Compound & Space group & Case & Method & Result \\
\hline
Mg$_2$SSe & I-42d & I dopant on a S site (I$_\text{S}$), x_I = 6.25% & r²SCAN & a-axis length 5.830 Å; unit cell dimension c 11.65 Å; mean dopant-site bond length (CN = 4) 2.884 Å; relative change in volume per atom 1.368 % \\
CuAsO$_4$ & I-4 & Zn dopant on a Cu site (Zn$_\text{Cu}$), substituted fraction x = 1/4 & r²SCAN & computed widest DOS gap near the Fermi level E$_F$ 2.870 eV; computed energy gap between occupied and unoccupied states 0.000 eV \\